Cu2MgSnS4 (copper magnesium tin sulfide) (space group I-42m); AMSET (r2SCAN's bands fitted to HSE06's, with spin-orbit coupling); hole drift mobility μ computed using AMSET at a carrier density of 10¹⁹ cm⁻³ and 300 K: 32 cm²/(V s); Fröhlich scattering rate for holes in the pristine material at 300 K: 35.5 per ps; ratio of POP to total scattering rate for holes in the pristine crystal at T = 300 K: 86 %